At the r2SCAN meta-GGA level, Ti2WGe2 (P4/mbm) shows a mean atomic volume of 15.5 Å^3/atom.

At the OFR2 level, Sn4AgAuPd2 (P-3m1, No. 164) (+1.5% uniaxial strain along [0001], other dimensions held) (remark: doubtful) shows an energy relative to the unstrained structure of 1.677 meV/atom.

According to PBEsol+SOC, Pt2UGe2 (I4/mmm, No. 139) has a net spin moment of 0.00 μB per atom.

At the DFT (PBEsol) level, AlIn2As3 (Cm, No. 8) shows a mean atomic volume of 26.3 Å^3/atom.

At the r2SCAN+SOC level, FeRhPt (I4mm) (+1.2% shear strain between [001] and [100]) (remark: not the ground state) shows a DOS within ~0.2 eV of E_F of 0.963 states/eV per atom, a highest spin magnetic moment among all atomic sites of 3.232 μ_B and a highest atom-resolved orbital moment m_L in absolute value of 0.056 μ_B.

At the SevenNet-0 (machine-learned potential) level, Cu8Ta (I4/mmm, No. 139) (remark: without LO-TO splitting) shows a highest Γ-point phonon frequency of 203 cm^-1.

At the r2SCAN meta-GGA level, Al2Cr3HfC2 (P3m1, No. 156) shows a stiffness matrix element C33 of 320.1 GPa, a stiffness matrix element C44 of 143.9 GPa, a ν (Hill average) of 0.209, a polycrystalline longitudinal sound velocity of 7.100 km/s, a shear sound speed (polycrystalline) of 4.305 km/s and an elastic-constant Debye temperature T_D of 615.1 K.

According to HSE06 hybrid DFT, NiPt4RuGe4 (Amm2, No. 38) has an E_f of -0.46 eV/atom.

According to MACE-MPA-0 (machine-learned potential), Zn2SbTi3O8 (R-3m, No. 166) (-1% biaxial strain in the (10-10) plane) has an energy relative to the unstrained structure of 1.344 meV/atom and an average in-plane stress (tensile positive) of -1.804 GPa.

At the r2SCAN meta-GGA level, BiO2 (C2/c, No. 15) (+1% biaxial strain in the (001) plane) shows a longest Bi–neighbour distance in the first coordination sphere of 2.314 Å and a strain perpendicular to the (001) plane of -1.042 %.

At the HSE06 hybrid DFT level, MoBa2O5 (I4mm, No. 107) shows a mean atomic volume of 18.8 Å^3/atom.

At the DFT (PBEsol) level, Cu3Au-type Pt3Ti (-3% uniaxial strain along [110]) (remark: doubtful) shows a DOS within ~0.2 eV of E_F of 0.460 states/eV per atom.

According to HSE06 hybrid DFT, AgHfSi2 (P4/nmm, No. 129) has a Voigt–Reuss–Hill shear modulus of 76.02 GPa, a Hill Young's modulus E_H of 190.7 GPa, a stiffness matrix element C11 of 223.6 GPa, a stiffness matrix element C12 of 116.2 GPa, a stiffness matrix element C13 of 80.74 GPa and a stiffness matrix element C33 of 178.7 GPa.

At the r2SCAN+D3(BJ) level, C6H12AgN2O8 (P-1, No. 2) (-1.2% biaxial strain in the (001) plane) shows a longest N–neighbour distance in the first coordination sphere of 1.346 Å and a strain perpendicular to the (001) plane of 1.442 %.

According to GFN1-xTB (tight binding), ordered WS0.75Se1.25 (Pm, No. 6) (+1.6% biaxial strain in the (001) plane, other dimensions held) (remark: doubtful: it relaxed to a cell whose proportions differ from the given one's by over 8%) has an electron effective mass of 0.67 m_e.

According to GW (G0W0@HSE06), AgBC4N4 (P-43m) has a calculated band-gap energy of 8.01 eV.